Simulation summary

[HSEsol] Ti2W5 (R-3m): mean density of states in a window of roughly ±0.4 eV centred on E_F = 0.658 states/eV per atom